DFT results

[DFT-LDA] ordered Hf0.5Ti0.5O2 (001) (space group P21/c, #14), 10.4-Å-thick slab (remark: doubtful: it includes the strain energy of another functional's geometry): specific surface energy = 1.4 J/m²
[DFT (PBE)] α-quartz silica (0001) (space group P3221, #154), 9.1-Å-thick slab (remark: doubtful: it includes the strain energy of another functional's geometry): specific surface energy = 2.2 J/m² [expt.: SiO2 (quartz, P3121): mean surface energy = 0.78 J/m² (powder)]
[DFT (PBE)] platinum palladium silicide PtPdSi2 (space group P21/m, #11), (010) surface plane, 3.6-Å-thick slab: specific surface energy = 1.1 J/m²
[DFT (PBEsol)] VW3Ge2Si6 (100) (space group C2/m, #12), 11.8-Å-thick slab: specific surface energy = 2.4 J/m²
[PET-OMat-S (machine-learned potential)] chalcopyrite copper aluminum diselenide (110) (space group I-42d, #122), 3.9-Å-thick slab: specific surface energy = 0.3 J/m²
[Stillinger-Weber (force field)] Zn3SSe2 (100) (space group Cmc21, #36), 5.9-Å-thick slab: specific surface energy = 1.0 J/m²
[rev-vdW-DF2] Ag3In (space group P-3m1), (10-10) surface, 7.8 Å film (remark: doubtful: it includes the strain energy of another functional's geometry): specific surface energy = 0.7 J/m²
[DFT-LDA] epsilon-Ag3Sn (100), 9.6-Å-thick slab: specific surface energy = 1.0 J/m²
[WC] Ta3CN2 (010) (space group Amm2, #38), 9.0-Å-thick slab (remark: doubtful: it includes the strain energy of another functional's geometry): specific surface energy = 3.9 J/m²
[MACE-MPA-0 (machine-learned potential)] hexagonal lanthanum oxide (0001) (space group P-3m1, #164), 18.6-Å-thick slab: specific surface energy = 0.7 J/m²
[PBE+D3(BJ)] chalcopyrite silver gallium sulfide (110), 14.0-Å-thick slab (remark: doubtful: it includes the strain energy of another functional's geometry): specific surface energy = 0.6 J/m²
[DFT (PBEsol)] trigonal tellurium (10-11), 5.3-Å-thick slab: specific surface energy = 0.6 J/m²
[SevenNet-l3i5 (machine-learned potential)] CdZnSeTe (space group R3m), (11-20) surface, 4.4 Å film: specific surface energy = 0.2 J/m²
[DFT-LDA] LaCuO3 (space group R-3c), (11-20) surface, 8.2 Å film (remark: doubtful: it includes the strain energy of another functional's geometry): specific surface energy = 1.3 J/m²
[WC] rock-salt HfC (space group Fm-3m), (110) surface, 9.9 Å film (remark: doubtful: it includes the strain energy of another functional's geometry): specific surface energy = 3.8 J/m² [expt.: HfC (phase not stated): mean surface energy = 1.825 J/m² (1773 K, multiphase equilibrium)]
[DFT (PBEsol)] ordered PtGe0.5Si0.5 (010) (space group Pmc21, #26), 18.1-Å-thick slab: specific surface energy = 2.0 J/m²
[SevenNet-0 (machine-learned potential)] TiVGe4 (space group F222), (110) surface, 8.6 Å film: specific surface energy = 1.0 J/m²
[DFT (PBE)] orthorhombic PtSi (space group Pnma), (010) surface, 7.2 Å film (remark: doubtful: it includes the strain energy of another functional's geometry): specific surface energy = 1.5 J/m²
[PET-OMat-S (machine-learned potential)] CuInO2 (copper indium oxide) (space group P3m1, #156), (11-20) surface plane, 6.9-Å-thick slab: specific surface energy = 0.5 J/m²
[SevenNet-0 (machine-learned potential)] Ti3Pb intermetallic (space group P63/mmc, #194), (0001) surface plane, 7.1-Å-thick slab: specific surface energy = 1.2 J/m²
[PET-OMat-S (machine-learned potential)] manganese germanide Mn3Ge (space group P63/mmc, #194), (0001) surface plane, 6.3-Å-thick slab: specific surface energy = 1.6 J/m²
[CHGNet 0.3.0 (machine-learned potential)] lead tin telluride PbSnTe2 (space group R-3m, #166), (11-20) surface plane, 4.5-Å-thick slab: specific surface energy = 0.1 J/m²
[rSCAN] ordered Ga0.5Al0.5P (11-20) (space group P3m1, #156), 5.8-Å-thick slab (remark: doubtful: it includes the strain energy of another functional's geometry): specific surface energy = 0.9 J/m²
[DFT (PBE)] tetragonal WSi2 (space group I4/mmm), (110) surface, 13.7 Å film: specific surface energy = 2.3 J/m²